Computed values

BCT-ZnO; PBEsol+D3; C33 244.4 GPa; C44 31.66 GPa; Poisson's ratio (Voigt–Reuss–Hill average) 0.406; polycrystalline P-wave velocity 5.671 km s⁻¹; isotropic aggregate VS 2.258 km s⁻¹; θD from elastic constants 331.4 K [lab value: ZnO (P63mc): longitudinal speed of sound 6.37 km/s (303 K); ZnO (hexagonal, P63mc): Poisson's ratio 0.358 (polycrystal, 293 K); ZnO (wurtzite, P63mc): Debye temperature 400 K (300 K); ZnO (zincite, P63mc): transverse speed of sound 2.95 km/s]
In2AuP3 (P3m1); DFT-PBEsol; C33 100.9 GPa; C44 5.15 GPa
ordered Sn0.5Ge0.5O2 (P-421m); DFT-PBEsol; C33 466.1 GPa; C44 105.1 GPa; Poisson's ratio (Voigt–Reuss–Hill average) 0.281; polycrystalline P-wave velocity 7.253 km s⁻¹; isotropic aggregate VS 4.001 km s⁻¹; θD from elastic constants 601.2 K
ordered In0.5Al0.5N (P3m1); optB88-vdW; C33 323.7 GPa; C44 61.88 GPa; Poisson's ratio (Voigt–Reuss–Hill average) 0.285; Vickers hardness (empirical model) 11.37 GPa; polycrystalline P-wave velocity 6.881 km s⁻¹; isotropic aggregate VS 3.775 km s⁻¹
BaBrI (P3m1); optB88-vdW; C33 11.77 GPa; C44 5.97 GPa
wurtzite InP; PW91; C33 120.2 GPa; C44 26.21 GPa
LaIn2N3 (P-3m1); DFT-PBE; C33 244.6 GPa; C44 54.57 GPa
ordered Si0.5Ge0.5 (P3m1); DFT-PBEsol; C33 190.0 GPa; C44 44.46 GPa; Poisson's ratio (Voigt–Reuss–Hill average) 0.218; Vickers hardness (empirical model) 8.570 GPa; polycrystalline P-wave velocity 6.321 km s⁻¹; isotropic aggregate VS 3.796 km s⁻¹
rhombohedral LiNbO3 (R3c); DFT (LDA); C33 251.5 GPa; C44 75.83 GPa; Poisson's ratio (Voigt–Reuss–Hill average) 0.249; polycrystalline P-wave velocity 6.915 km s⁻¹; isotropic aggregate VS 3.996 km s⁻¹; θD from elastic constants 608.2 K [lab value: C33 245 GPa (single crystal, constant field), C44 60 GPa (single crystal), Poisson's ratio 0.25, longitudinal speed of sound 6570 m/s, transverse speed of sound 3.777 km/s (trigonal, single crystal, 293 K, Hill average of single-crystal constants, adiabatic, resonance), Debye temperature 503 K]
CsO3Cl (R3m); DFT (LDA); C33 32.04 GPa; C44 12.58 GPa; Poisson's ratio (Voigt–Reuss–Hill average) 0.283; polycrystalline P-wave velocity 3.253 km s⁻¹; isotropic aggregate VS 1.790 km s⁻¹; θD from elastic constants 227.6 K
ordered Ge0.9Si0.1 (I-4m2); DFT (LDA); C33 126.4 GPa; C44 65.34 GPa; Poisson's ratio (Voigt–Reuss–Hill average) 0.214; Vickers hardness (empirical model) 8.032 GPa; polycrystalline P-wave velocity 5.321 km s⁻¹; isotropic aggregate VS 3.211 km s⁻¹
CaBe2Ge2-type ThNi2P2; DFT-PBEsol; C33 277.8 GPa; C44 102.5 GPa; Poisson's ratio (Voigt–Reuss–Hill average) 0.305; polycrystalline P-wave velocity 5.544 km s⁻¹; isotropic aggregate VS 2.938 km s⁻¹; θD from elastic constants 398.9 K